Computed values

CdAgCsS$_2$ [Cccm] / r2SCAN+rVV10 / bulk elastic modulus: 26 GPa
MoZr$_4$Ge$_3$ [I4/mcm], (210) face / r2SCAN / surface energy per unit area: 2.03 J/m^2
ZrHf$_2$Si$_2$Se [Pmmn] / r2SCAN / formation energy per atom: -1.05 eV per atom
Ti$_3$RhSe$_6$ [P$\bar{3}$1m] / r2SCAN / volume: 19.9 Å^3/atom
Fe$_3$ZnN$_4$ [P$\bar{4}$3m] / r2SCAN / theoretical electronic band gap: 0.00 eV
W3Re2O16 [C2] / r2SCAN+U+rVV10 / theoretical direct band gap: 2.78 eV / theoretical band gap with SOC: 2.73 eV
Ga$_3$NaTe$_5$ [P2$_1$3] / r2SCAN+rVV10 / crystallographic density D$_x$: 5.35 g cm⁻³ / formation energy with respect to competing phases: 35 meV atom⁻¹ / atomisation energy per atom: 3.05 eV per atom
rocksaline MoMgN$_2$ / r2SCAN+rVV10 / rigidity modulus: 206 GPa / modulus of elasticity in tension: 493 GPa
Cu$_3$LaSe$_3$ [Pnma], (010) face / r2SCAN+rVV10 / valence band maximum below the vacuum level: 5.21 eV
Ag3PbZn4In(AsO4)6 [C2], neutral Zn vacancy / r2SCAN (remark: unsure) / total magnetic moment difference (cell with one vacancy minus perfect cell): 0.00 μ_B
Zr3AuGa [Pmc21] / r2SCAN / magnetic moment per atom: 0.00 Bohr magnetons per atom
Be$_6$W$_5$O$_{24}$ [P$\bar{4}$] / r2SCAN / formation energy per atom: -2.18 eV per atom
MgSO4 [R-3c], no spin / r2SCAN / theoretical direct band gap: 6.30 eV
cubic perovskite VBaO$_3$ / r2SCAN / maximum magnetic moment on an individual atom: 0.87 μ_B / μ$_{0M}$: 0.19 T / energy by which FM order is favored over the best competing order: 14 meV per magnetic atom
Sn$_{16}$In$_{32}$NbTe$_{15}$ [P$\bar{4}$] / r2SCAN+rVV10 / volume: 35.9 Å^3/atom
Ni$_6$Co$_6$MnB [R$\bar{3}$] / r2SCAN / maximum magnetic moment on an individual atom: 3.62 μ_B / μ$_{0M}$: 1.37 T / magnitude of the spin polarisation P at the Fermi energy: 69 % / energy by which FM order is favored over the best competing order: 43 meV per magnetic atom
Sc$_2$CaO$_3$F [Cmcm], (131) face / PBEsol / surface energy per unit area: 1.04 J/m^2
CoMn$_3$Ti$_2$ [P6$_3$/mmc] / r2SCAN / rigidity modulus: 77 GPa / modulus of elasticity in tension: 182 GPa
Ba5Sc2Ti2O11F2 [I4/mmm] / r2SCAN / volume: 14.4 Å^3/atom
K3NbTeS3 [P1] / r2SCAN+rVV10 / volume: 31.3 Å^3/atom
Ag2Mn(CO3)2 [R-3] / r2SCAN+U+rVV10 / volume: 11.3 Å^3/atom
VZrSi [P4/nmm] / PBEsol / formation energy per atom: -0.81 eV per atom
Al$_9$Mn$_3$Y$_2$ [Cmcm] / r2SCAN / crystallographic density D$_x$: 4.08 g cm⁻³ / formation energy with respect to competing phases: 36 meV atom⁻¹ / atomisation energy per atom: 3.97 eV per atom / density of states at the Fermi level: 0.32 per eV per atom
Ruddlesden-Popper Sr2ZrO4 [I4/mmm] / r2SCAN / magnetic moment per atom: 0.00 Bohr magnetons per atom
Hf$_3$CsB$_9$ [P$\bar{3}$m1] / r2SCAN / volume: 17.9 Å^3/atom
Ni$_3$Bi$_3$O$_{11}$ [Pn$\bar{3}$] / r2SCAN / crystallographic density D$_x$: 8.95 g cm⁻³ / formation energy with respect to competing phases: -3 meV atom⁻¹ / atomisation energy per atom: 4.12 eV per atom
ZnY$_2$Se$_4$ [P6$_3$mc] / r2SCAN+rVV10 / crystallographic density D$_x$: 4.96 g cm⁻³ / formation energy with respect to competing phases: 38 meV atom⁻¹ / atomisation energy per atom: 4.79 eV per atom
K2GaAlSe4 [I-42m] / HSE06 / theoretical direct band gap: 3.56 eV / theoretical band gap with SOC: 3.42 eV / crystallographic density D$_x$: 3.81 g cm⁻³ / formation energy with respect to competing phases: 37 meV atom⁻¹
GaInSc$_4$ [P$\bar{6}$m2] / r2SCAN (remark: the magnetic order is undecided) / maximum magnetic moment on an individual atom: 0.40 μ_B / μ$_{0M}$: 0.17 T / magnitude of the spin polarisation P at the Fermi energy: 80 % / energy by which FM order is favored over the best competing order: 2 meV per magnetic atom
KYThTiO6 [P4/nmm] / r2SCAN+rVV10 / formation energy per atom: -3.60 eV per atom
Cu$_{19}$Ba$_2$Li$_{10}$ [P$\bar{6}$m2] / r2SCAN / bulk elastic modulus: 40 GPa
IrLa$_3$C$_4$ [C2/m], (100) face / r2SCAN+rVV10 / surface energy per unit area: 1.32 J/m^2